DFT results

- conversion of adsorbed MoO2(CH3)I and adsorbed hydrogen into adsorbed MoO2I and adsorbed CH4 on Mo(321): rev-vdW-DF2 (remark: this method missed its lab check; only an estimate, as no saddle converged) activation energy relative to the separately adsorbed reactants 1.44 eV
- the reaction CCHCHCCHO* + O* → CCHCHCCO* + OH* on Rh(211): RPBE//rev-vdW-DF2 activation energy relative to the separately adsorbed reactants 1.69 eV
- conversion of adsorbed CCHCHCHC and adsorbed oxygen into adsorbed CCHCCHC and adsorbed OH on Co(0001): r2SCAN+rVV10//rev-vdW-DF2 (remark: the same calculation in rev-vdW-DF2 missed its lab check; its magnetic state may differ from rev-vdW-DF2's) activation energy relative to the separately adsorbed reactants 1.86 eV
- reaction Ti(Cp)* + H* → Ti* + CpH* on N/Ti-terminated TiN(100): RPBE//rev-vdW-DF2 (remark: a lower minimum lies just before the saddle) activation energy relative to the separately adsorbed reactants 2.63 eV
- reaction Ru(C2H5)Cp(CO)2* + O* → Ru(CH3CH)Cp(CO)2* + OH* on Ru(0001) precovered with 5.0 O per nm², 1.59 nm² cell: r2SCAN+rVV10//rev-vdW-DF2 (remark: the same calculation in rev-vdW-DF2 missed its lab check on clean surfaces' barriers) activation energy relative to the separately adsorbed reactants 1.16 eV
- surface step RhCl(CO)2* + H* → Rh(CO)2* + HCl* on the Al/Rh-terminated (110) face of RhAl: r2SCAN+rVV10//rev-vdW-DF2 (remark: the same calculation in rev-vdW-DF2 missed its lab check; only an estimate, as no saddle converged) activation energy relative to the separately adsorbed reactants 1.88 eV
- step Al(C2H5)(ad) + H(ad) → Al(ad) + C2H6(ad) on the Al termination of RuAl(100): optB88-vdW//rev-vdW-DF2 (remark: the same calculation in rev-vdW-DF2 missed its lab check; a lower minimum lies just before the saddle) activation energy relative to the separately adsorbed reactants 1.42 eV
- the reaction SiBr* + H* → HBr* + Si* on Si-terminated NbSi2(10-12): r2SCAN+rVV10//rev-vdW-DF2 (remark: the same calculation in rev-vdW-DF2 missed its lab check; the saddle has no imaginary mode on a rigid slab) activation energy relative to the separately adsorbed reactants 2.01 eV
- the reaction TiCl* + H* → Ti* + HCl* on Si-terminated C49-TiSi2(021) (axes a < c < b): optB88-vdW//rev-vdW-DF2 (remark: the same calculation in rev-vdW-DF2 missed its lab check) activation energy relative to the separately adsorbed reactants 2.57 eV
- reaction of adsorbed cyclo[CH2CHCHCHCHCHCHCH] with adsorbed O to adsorbed cyclo[CCHCH2CHCHCHCHCH] and OH on Cu(111): optB88-vdW//rev-vdW-DF2 (remark: the same calculation in rev-vdW-DF2 missed its lab check) activation energy relative to the separately adsorbed reactants 1.04 eV
- HCl_ads + O_ads -> OH_ads + Cl_ads on Al3Sc(111) (mixed Al/Sc-terminated): RPBE//rev-vdW-DF2 activation energy relative to the separately adsorbed reactants 0.16 eV
- reaction Ir(hfac)(CO)2* + O* → Ir(hfac)(CO)* + CO2* on Ir(111), hfac: hexafluoroacetylacetonate: r2SCAN+rVV10//rev-vdW-DF2 (remark: the same calculation in rev-vdW-DF2 missed its lab check) activation energy relative to the separately adsorbed reactants 1.59 eV
- reaction SiCH3* + H* → CH4* + Si* on Ru/Si-terminated CsCl-type RuSi(110): RPBE//rev-vdW-DF2 activation energy relative to the separately adsorbed reactants 2.42 eV
- *MoO(NH)Cl3 + *H → *MoO(NH)Cl2 + *HCl over Mo/N-terminated β-phase Mo2N(001): r2SCAN+rVV10//rev-vdW-DF2 (remark: the same calculation in rev-vdW-DF2 missed its lab check; a much lower path may exist; only an estimate, as no saddle converged) activation energy relative to the separately adsorbed reactants 1.88 eV
- Al(CH3)2* + TaF5* → Al(CH3)2F* + TaF4* on Al3Ta(110) (Al termination): rev-vdW-DF2 (remark: this method missed its lab check) activation energy relative to the separately adsorbed reactants 0.04 eV
- surface step NH3* + I* → NH2* + HI* on the Co/Si-terminated (100) face of CoSi: r2SCAN+rVV10//rev-vdW-DF2 (remark: the same calculation in rev-vdW-DF2 missed its lab check; the slab's lower magnetic state isn't used) activation energy relative to the separately adsorbed reactants 1.43 eV
- the reaction WO(OH)* + H* → WO* + H2O* on W(110): optB88-vdW//rev-vdW-DF2 (remark: the same calculation in rev-vdW-DF2 missed its lab check; the saddle is only one stage's, and another may be higher; DFT didn't follow the whole path) activation energy relative to the separately adsorbed reactants 2.45 eV
- reaction Ni(EtCp)* + H* → Ni* + EtCpH* on Al/Ni-terminated NiAl(110), EtCpH: 1-ethylcyclopentadiene: optB88-vdW//rev-vdW-DF2 (remark: the same calculation in rev-vdW-DF2 missed its lab check; only an estimate, as no saddle converged) activation energy relative to the separately adsorbed reactants 2.03 eV
- conversion of adsorbed CH3C and adsorbed oxygen into adsorbed CH2C and adsorbed OH on Ni(111): rev-vdW-DF2 (remark: this method missed its lab check) activation energy relative to the separately adsorbed reactants 1.31 eV
- reaction of adsorbed MoO2Cl2 with adsorbed Si to form adsorbed MoO2Cl and adsorbed SiCl on the Si-terminated (110) facet of Mo5Si3: optB88-vdW//rev-vdW-DF2 (remark: the same calculation in rev-vdW-DF2 missed its lab check; a lower minimum lies just before the saddle) activation energy relative to the separately adsorbed reactants 0.40 eV
- surface step H2O* + I* → HI* + OH* on the Al/Co-terminated (110) face of CoAl: optB88-vdW//rev-vdW-DF2 (remark: the same calculation in rev-vdW-DF2 missed its lab check) activation energy relative to the separately adsorbed reactants 1.33 eV
- reaction TiF* + H* → Ti* + HF* on Al-terminated γ-TiAl(110): rev-vdW-DF2 (remark: this method missed its lab check; the saddle is only one stage's, and another may be higher; DFT didn't follow the whole path; the top lies below the separated reactants or products) activation energy relative to the separately adsorbed reactants 2.48 eV
- reaction Ta((CH3)3CN)(N(CH3)2)3* + H* → Ta((CH3)3CN)(N(CH3)2)2* + HN(CH3)2* on Si-terminated TaSi2(10-12): r2SCAN+rVV10//rev-vdW-DF2 (remark: the same calculation in rev-vdW-DF2 missed its lab check; the saddle is only one stage's, and another may be higher; DFT didn't follow the whole path) activation energy relative to the separately adsorbed reactants 1.51 eV